Calculated properties

Formula, Symmetry, System, Theory, Remark, Result
Mo/N-terminated β-Mo₂N(001) with adsorbed Mo(NH₂)(HF)F₂, -, -, optB88-vdW//rev-vdW-DF2, "the same calculation in rev-vdW-DF2 missed its lab check; some starts fell apart, so it may be short-lived", "formation energy (against Mo(s), HF(g), NH3(g) and H2(g)) -3.84 eV"
"slab model of the monoclinic ZrO₂ (001) surface (P21/c, free-standing, 2 cation layers)", -, "in-plane lattice relaxed, with areas as cut, bare", LDA on r2SCAN+rVV10 geometries, "not checked against measurements; the film left that phase as it relaxed, and what it became depends on the search", "excess energy per surface area (mean of both faces, relative to the crystal) 0.984 J/m²; energy relative to the bulk monoclinic (P21/c) phase 824.1 meV per cation; magnitude of the difference between its faces' vacuum levels 0.00 eV"
gas-phase dissociation cod⁺ → C8H11 (SMILES [CH]1/C=C\CC/C=C\C1) + H⁺, -, "parent molecule: 1,5-cyclooctadiene", ωB97M-V//ωB97X-D3(BJ), not checked against measurements, dissociation energy at 0 K 8.53 eV
titanium disilicide, No. 70, Auᵢ, RPBE on r2SCAN geometries, not checked against measurements, solution energy (against bulk Au) 3.23 eV
borophosphosilicate glass with three B and two P to 14 Si (modelled as Si28B6P4O75), -, "reaction P-O + HF → P-F + H-O of one molecule with one P-O bond, at one 1.57 Å bond picked as typical, with the attacked P bonded to 4 O, and the leaving O to 1 P and 1 Si at an angle of 134° to the bond, at the transition state", r2SCAN+rVV10, the glass is a bond-switching model; other bonds change too; the highest of 2 saddles; the H passes by way of another atom; a higher saddle may lie on the way, imaginary wavenumber with the rest of the glass held still 123 cm-1; distance from the attacked P to the leaving O 2.24 Å; distance from the attacked P to the molecule's F 1.56 Å; distance from the molecule's F to the transferred H 3.19 Å; distance from the leaving O to the transferred H 1.55 Å
TiPt8, I4/mmm, -, PBEsol + Boltzmann transport, the same calculation in r2SCAN missed its lab check, "electron mean free path at 295 K, as ρλ over the phonon-limited resistivity (along a) 6.81 nm; electron mean free path at 295 K, as ρλ over the phonon-limited resistivity (along c) 6.85 nm; current-weighted electron mean free path at 295 K (along a) 8.44 nm; current-weighted electron mean free path at 295 K (along c) 8.40 nm"
amorphous Al2O3 on amorphous InGaZn4O7, -, "O atom (bonded to 1 H at 0.98 Å, 1 Al at 1.92 Å and 1 Zn at 2.07 Å; bonded to the added H; 0.1 Å into the amorphous InGaZn4O7 from the interface) at C on O's site with added H (charge +4; spin moment 1 μB; 1.6 Å into the amorphous InGaZn4O7 from the interface) in a stack", HSE06 ΔSCF, atoms' shifts narrowly missed their lab check; one small model of the interface; the mean of any spin-split line; includes a wider rearrangement of the stack; a lower structure may be missing, core-level O 1s binding-energy shift (relative to the mean line inside the amorphous InGaZn4O7 without the defect) 2.50 eV
clean α-Al₂O₃(0001) slab, -, "Si atom (in SiH2; bonded to 2 H, and to 3 O of the surface) of reacted SiH2Cl2 (split into SiH2 (on O) and 2 × Cl (on Al)), coverage 0.73 per nm²", r2SCAN on r2SCAN+rVV10 geometries, other products may be lower, "Bader charge of Si (ground state) 2.92 e; Bader charge of Si (with the core hole, counting its charge) 2.47 e; adsorbate's gain of Bader electrons with the core hole (which overstates the charge transfer) 0.50"
a-InGaZnO (In:Ga:Zn = 3:2:1), -, "Zn atom (bonded to 4 O; 3.11 Å from the defect) at interstitial H (charge -1; as H on metal; nearest metals Zn at 1.8 Å, In at 1.9 Å, Ga at 2.9 Å, Zn at 3.1 Å and In at 3.1 Å)", r2SCAN meta-GGA, "not checked against measurements; a learned potential made the glass; usually not the lowest form at this charge; without the cell's charged background, about 0.2 eV higher per unit of positive charge; with the core hole its sign may differ", initial-state Zn 1s binding-energy shift (relative to its element's mean in the defect-free film) -0.30 eV; initial-state Zn 1s binding-energy shift (relative to the same atom without the defect) 0.27 eV
Ti(C₂H₅)Cl₃* + H* → TiCl₃* + C₂H₆* on γ-TiAl(110) (Al termination), -, -, rev-vdW-DF2, this method puts whole depositions too far uphill, reaction energy (each species adsorbed separately) 0.24 eV
"slab model of the monoclinic Hf₀.₅Zr₀.₅O₂ (111) surface (P21/c, free-standing, 5 cation layers)", -, "Hf and Zr in alternate planes, with 1 HF taken up on each face per 49 Å² cell", one-shot HSE06 on r2SCAN+rVV10 orbitals and geometries, not checked against measurements, "surface energy (mean of both faces, relative to the crystal and free HF at 0 K) 0.62 J/m²; energy relative to the bulk monoclinic (P21/c) phase and free HF at 0 K 188.9 meV per cation; energy change from the bare film (per HF taken up, negative if favorable) -2.067 eV"
gas-phase DEA reaction SnH₂Br₂ + e⁻ → SnHBr₂ + H⁻, -, -, CCSD(T)//ωB97X-D3(BJ), not checked against measurements, thermochemical threshold energy at 0 K 2.29 eV
"180° domain wall parallel to (31-40) in GaN (wurtzite, P6_3mc)", -, "an IDB* with a kink every 3½ cells, whose step moves those kinks, at -2% biaxial strain across the polar axis", r2SCAN+rVV10, this method missed its lab check, expansion across the wall 5 pm
interstitial O in amorphous In-Ga oxide (In:Ga = 3:1), -, "at a site where it rests at charge 0 as a peroxide ion, with O bonded to In at 2.12 Å, In at 2.13 Å, In at 2.63 Å, and O bonded to In at 2.16 Å, In at 2.41 Å, In at 2.54 Å", HSE06 hybrid DFT, "a learned potential made the glass; not checked against measurements, and a related check on crystals missed; a single hole may be bound too weakly; one site in one model", effective correlation energy U -0.98 eV
a-InGaZnO (In:Ga:Zn = 2:2:1), -, "In atom (bonded to 5 O and 1 H; to 5 O without the defect; 2.00 Å from the defect) at interstitial H (charge -1; as H on metal; nearest metals In at 1.9 Å, In at 2.0 Å, Zn at 2.5 Å, Ga at 2.7 Å and Zn at 3.1 Å)", r2SCAN meta-GGA, "not checked against measurements; a learned potential made the glass; usually not the lowest form at this charge; includes a lasting rearrangement of the glass; without the cell's charged background, about 0.2 eV higher per unit of positive charge; with the core hole its sign may differ", initial-state In 1s binding-energy shift (relative to its element's mean in the defect-free film) -0.03 eV; initial-state In 1s binding-energy shift (relative to the same atom without the defect) 0.20 eV
polar dissociation of an isolated Ti(NH₂)₂ molecule to Ti(NH₂)⁺ and NH₂⁻ by electron impact, -, -, B2GP-PLYP-D3(BJ)//ωB97X-D3(BJ), not checked against measurements, thermochemical threshold energy at 0 K 9.64 eV
Fe adatom on a free-standing 1T-PtS₂ monolayer containing a single top-layer S vacancy, -, at the transition state for passing through, r2SCAN+rVV10, -, height above the sheet's mid-plane 0.38 Å; Bader charge of Fe 0.96 e; Hirshfeld moment of Fe 3.38 μB; net spin moment 4 μB; shortest Fe-Pt distance 2.31 Å; shortest Fe-S distance 2.40 Å
non-crystalline In-Zn oxide of metal composition In:Zn = 1:2, -, "O atom (neighbours Zn at 1.96 Å (which has 4 O), Zn at 2.04 Å (5 O), Zn at 2.06 Å (4 O), Zn at 2.09 Å (4 O), In at 2.63 Å (5 O); 3.93 Å from the defect) at an O vacancy holding one H (charge -1; as H on metal; the missing O was bonded to 4 In; nearest metals In at 1.9 Å, In at 2.2 Å, In at 2.3 Å, In at 2.7 Å and Zn at 2.9 Å)", LAK ΔSCF on r2SCAN geometries, "not checked against measurements; a learned potential made the glass; it may ionize in a larger cell; metals trap two of the electrons, and in HSE06 such forms are almost never as stable as charge +1; without the cell's charged background, about 0.2 eV higher per unit of positive charge", core-level O 1s binding-energy shift (relative to its element's mean in the defect-free film) 0.01 eV
CHCHO adsorbate on W(110), -, -, r2SCAN+rVV10//rev-vdW-DF2, the same calculation in rev-vdW-DF2 missed its lab check, "formation energy (against CH4(g), H2O(g) and H2(g)) 0.76 eV"
uncovered TiN(100) substrate, -, "recoil ejection of N from the surface, kick 50° from the outward normal at a random open azimuth to the N atom, which has 5 N-Ti bonds to the surface and is outermost, 0.71 nm² cell at 0 K, one trajectory after a recoil of 12.61 eV", r2SCAN molecular dynamics, -, rise of the N (at 68.26 fs) 3.52 Å
3C-silicon carbide, -, "B_C, charge -1, no free-carrier scattering, 1e20 defects/cm³", r2SCAN + T-matrix and Boltzmann transport, this method missed its lab check on dopants that give free carriers; the defect's scattering is probably a little low; the change in the bonds probably reaches beyond the atoms calculated, lattice thermal conductivity at 200 K 823 W/(m K); lattice thermal conductivity at 400 K 315 W/(m K); lattice thermal conductivity at 600 K 195 W/(m K)
(111)-oriented bixbyite Y₂O₃ with a clean surface, -, "reaction Y* + AlCl3(g) → [1 Al in Y's place]* + YCl3(g) at a top Y atom (originally bonded to 5 O), 1.94 nm² cell", ωB97M-V//r2SCAN+rVV10, not checked against measurements, reaction energy of the conversion 0.61 eV
F on O's site in amorphous Ga2O3, -, "at an O site originally bonded to Ga at 1.90 Å, Ga at 1.90 Å, Ga at 1.98 Å", HSE06 (relaxed in HSE06), a learned potential made the glass; not checked against measurements; one site in one model, transition level below conduction band (+1/-1) 0.06 eV
amorphous InGaZnO4 of low density (4.75 g/cm³), -, "O atom (bonded to 2 Ga and 1 Zn; 3.11 Å from the defect) at an O vacancy holding two H (charge +2; as one H on metal and a hydroxyl; the missing O was bonded to 2 In and 1 Zn; nearest metals In at 2.0 Å, Zn at 2.5 Å, Zn at 2.8 Å, Zn at 3.7 Å and Ga at 4.0 Å)", r2SCAN meta-GGA, such values missed their lab check; a learned potential made the glass; includes a lasting rearrangement of the glass, quadrupole coupling C_Q of ¹⁷O -4.45 MHz; field-gradient asymmetry η 0.87
"single Ta atom on unsupported 1H-phase MoS₂ monolayer with a Mo vacancy and three of the S atoms bonded to it also missing, cut from the upper face", -, -, r2SCAN+rVV10, this method missed its lab check, "binding energy (at its deepest site, against the free atom, positive if bound) 9.92 eV; energy relative to bulk Ta (at its deepest site) -1.61 eV; energy relative to an adatom on the pristine sheet (at its deepest site) -6.80 eV"
(0001) surface of β-Si₃N₄ covered by 6.0 NH₂ and 6.0 NH per nm², -, "reaction N-SiH(NMe2)2* + NH3 → N-SiH(NH2)(NMe2)* + HNMe2 (co-reactant's ligand exchange; following N-H* + SiH(NMe2)3 → N-SiH(NMe2)2* + HNMe2; the grafted Si is bonded to one NH of the surface), 1.50 nm² cell", transition-state theory on HSE06-D3(BJ)//r2SCAN+rVV10, r2SCAN+rVV10 missed its lab check on barriers, "log10 of the rate constant of crossing the barrier in s⁻¹ (from the adsorbed state, 300 °C) -2.7; log10 of the rate constant of crossing the barrier in s⁻¹ (from the adsorbed state, 400 °C) -0.6"
gaseous TeOF, -, name: fluorooxotellurium, r2SCAN-D4//ωB97X-D3(BJ), this method's mean absolute error is over its lab check's limit, adiabatic electron affinity 1.80 eV
"acetic acid adsorbed on hydroxylated wurtzite ZnO(10-10), with 3.0 terminal OH, 3.0 bridging OH and 3.0 H2O per nm²", -, "coverage 0.75 per nm², intact", HSE06-D3//r2SCAN+rVV10, "not checked against measurements; at best metastable, as a reacted form is lower in r2SCAN+rVV10", adsorption energy (negative if bound) -0.87 eV
isolated S adatom on an unsupported GaS monolayer, -, -, r2SCAN+rVV10, the same atoms are lower as another defect; such values missed their lab check, transition level above valence band (-1/-2) 3.40 eV; transition level below conduction band (-1/-2) -0.59 eV; transition level relative to the vacuum level (-1/-2) -3.10 eV
TaN, P-6m2, "WC-type structure, under a constant hydrostatic tension of 2 GPa, in tension along [2-1-10], other stresses relaxed, stress and strain counted from the hydrostatic state", r2SCAN meta-GGA, -, strain enthalpy (at 30% tensile strain) 920.4 meV/atom
gaseous SiH2(SMe2), -, name: (dimethyl sulfide)dihydridosilicon, binary-encounter-Bethe (BEB) theory on Hartree-Fock orbitals with an ωB97M-V threshold, not checked against measurements, total electron-impact ionization cross section at 8 eV 0.157 Å²; total electron-impact ionization cross section at 10 eV 1.02 Å²; total electron-impact ionization cross section at 12 eV 1.96 Å²; total electron-impact ionization cross section at 15 eV 3.69 Å²; total electron-impact ionization cross section at 20 eV 6.71 Å²; total electron-impact ionization cross section at 30 eV 10.9 Å²
substitutional defect Mo_Hf in an unsupported 1T-HfS₂ sheet one monolayer thick, -, -, rev-vdW-DF2, such values missed their lab check, transition level above valence band (+2/+1) -0.26 eV; transition level below conduction band (+2/+1) 1.48 eV; transition level relative to the vacuum level (+2/+1) -6.77 eV; transition level above valence band (+1/0) 0.17 eV; transition level below conduction band (+1/0) 1.05 eV; transition level relative to the vacuum level (+1/0) -6.35 eV